Computed values

V-W compound VW, (100) thin film, thickness of about 8 Å, with substitution of the outermost V by Ti / PBEsol / calculated bandgap energy: 0.00 eV
SbGaO₃ (#8) / DD-RSH-CAM / calculated bandgap energy: 4.63 eV
MnRh2Sb (I4/mmm) / BLYP / calculated bandgap energy: 0.00 eV
LaPt₂Ge (lanthanum platinum germanide) (#62) / optPBE-vdW / calculated bandgap energy: 0.00 eV
Sr₂RuH₆ (strontium ruthenium hydride) (#225), (110) surface, 8.0 Å thick film / HISS / calculated bandgap energy: 3.33 eV
Sr-In-Al compound Sr₆InAl (#139) / HSE06 / calculated bandgap energy: 0.00 eV
WSi₂C₃(100) surface (#44), 4.6 Å thick film / HSE06 / calculated bandgap energy: 0.00 eV
CdZn2Se3 (Cc), (010) surface, 6.1 Å film / HISS / calculated bandgap energy: 3.02 eV
Be₂SiCN₄ (#82) / PBEsol / calculated bandgap energy: 3.48 eV
SrScP (strontium scandium phosphide), (100) thin film, thickness t ≈ 10 Å (ordered-cell indices), Sn substitution at the outermost Sc sites / PBEsol / calculated bandgap energy: 0.00 eV
VCrPt6 (P4/mmm) / WC / calculated bandgap energy: 0.00 eV
RbNbI₅Cl (#1) / PBEsol / calculated bandgap energy: 0.65 eV